Compound & Space group & Method & ΔEf [eV per atom] \\
\hline
rhombohedral Sc4HfCN4 & No. 166 & DFT-r2SCAN & -1.81 \\
tetragonal MnPt6Sb & No. 123 & DFT-r2SCAN & -0.36 \\
monoclinic TlAsO2 & No. 9 & r2SCAN+rVV10 & -1.17 \\
Pd2SnBi & Pmmn & DFT-r2SCAN & -0.39 \\
Ta3MnFe8 & P3m1 & DFT-r2SCAN & -0.09 \\
kesterite Cu2ZnSiTe4 & - & HSE06+D3 & -0.23 \\
monoclinic K7Al2Sb5 & No. 11 & r2SCAN+rVV10 & -0.56 \\
hexagonal ZrRuSi & No. 189 & DFT-r2SCAN & -0.99 \\
trigonal Hf6C2N3 & No. 162 & DFT-r2SCAN & -1.40 \\
cubic Ti2TcFe & No. 225 & DFT-r2SCAN & -0.37 \\
SrPdGe3 & I4mm & DFT-r2SCAN & -0.57 \\
tetragonal Ni4Si & No. 87 & DFT-r2SCAN & -0.29 \\